{"compound": "amorphous InGaZnO4 quenched at 3 K/ps", "system": "O atom (bonded to 1 In and 2 Ga; to 1 In, 2 Ga and 1 Zn without the defect; 3.84 Å from the defect) at interstitial H (charge -1; as a hydroxyl; nearest metals Ga at 2.4 Å, In at 2.6 Å, Ga at 2.7 Å, Ga at 2.9 Å and Zn at 3.1 Å)", "method": "HSE06 on r2SCAN geometries", "remark": "such values missed their lab check; a learned potential made the glass; metals trap two of the electrons, and in HSE06 such forms are almost never as stable as charge +1; the sign means little, as η is near 1", "¹⁷O NMR quadrupolar coupling parameter C_Q [MHz]": 5.01}